rev-vdW-DF2 + harmonic transition-state theory gives outward diffusion of N at the Al/Ni-terminated NiAl(110) surface (the most weakly bound atom of an adsorbed layer of 5.7 N atoms/nm² (4 per cell), with the others left on the surface, from its most stable site 2.15 to 4.3 Å deep to that up to 2.15 Å deep) (remark: not checked against measurements) a log10 of the rate coefficient in 1/s at 200 °C of 12.1, a log10 of the rate coefficient in 1/s at 300 °C of 12.3 and a log10 of the rate coefficient in 1/s at 400 °C of 12.4. HSE06+D3(BJ)//r²SCAN+rVV10 predicts that Fe_6 on ML 1T-HfS2 (no chemical reaction with the support) (remark: the same calculation in r2SCAN+rVV10 missed its lab check; rests on an intact structure that is metastable against reacting with the surface; its magnetic state differs between methods; the flat form isn't level) has a flat-lying to heaped or upright conversion energy of -0.34 eV. r²SCAN ΔSCF on r²SCAN+rVV10 geometries gives a C atom (in C2H5; bonded to 2 H and C, and to 3 Ta of the surface) of reacted ZnEt2 (split into C2H5Zn (on Ta) and C2H5 (on Ta)) on bare Ta(110) (coverage 0.81 per nm²) (remark: its lab check passed, but had no case like this; other products may be lower) a C 1s core-level binding energy relative to E_F (calibrated against one experimental peak) of 284.54 eV. r²SCAN with semicore states predicts that an In atom (bonded to 5 O at 2.09 to 2.17 Å) in non-crystalline In-Zn oxide of metal composition In:Zn = 2:1 (defect-free quenched configuration #4) (remark: such values missed their lab check, which had only other elements; a learned potential made the glass) has a ¹¹⁵In quadrupole coupling C_Q (eQV_zz/h) of 272 MHz.